Computed values

compound & case & method & remark & result \\
\hline
amorphous SiO2 with 4.1×10¹⁴ OH/cm² & reaction Mo(cht)(CO)3 → Mo(cht)(CO)2* + CO (Mo(cht)(CO)3 = tricarbonyl(cycloheptatriene)molybdenum), 1.45 nm² cell, gas at 10 Pa & transition-state theory on r2SCAN+rVV10 & this method missed its lab check on sticking probabilities; one patch of a glass that a learned potential made; the slab has a lower form & Arrhenius activation energy of the reaction from the adsorbed state (250 °C) 1.80 eV; log10 of the prefactor of the reaction from the adsorbed state in s⁻¹ (250 °C) 14.1; log10 of the rate constant of the reaction from the adsorbed state in s⁻¹ (250 °C) -3.3; log10 of the reverse rate constant in s⁻¹ (250 °C) 10.2; log10 of the reaction probability per collision (250 °C) -12.5 \\
amorphous Si3N4 with 4.3 NH2 and 4.3 NH per nm² & reaction N-H* + Ru(tmm)(CO)3 → N-Ru(CO)3(tmm·H)* (Ru(tmm)(CO)3 = tricarbonyl(trimethylenemethane)ruthenium) at a full inhibitor layer of hexafluoroacetylacetone (enol) (bound by Hhfac + NH2* → C5HO2F6* + NH3; 1.7 per nm²), less one molecule per cell,, 1.16 nm² cell, gas at 10 Pa & transition-state theory on r2SCAN+rVV10 & not checked against measurements; its edge-sharing tetrahedra may be unusually reactive; one patch of a glass that a learned potential made; the slab has a lower form; with estimated vibrations & Arrhenius activation energy of the reaction from the adsorbed state (250 °C) 1.13 eV; log10 of the prefactor of the reaction from the adsorbed state in s⁻¹ (250 °C) 13.0; log10 of the rate constant of the reaction from the adsorbed state in s⁻¹ (250 °C) 2.1; log10 of the reverse rate constant in s⁻¹ (250 °C) 4.9; log10 of the forward rate per site in s⁻¹, ignoring the reverse reaction (250 °C) -4.9 \\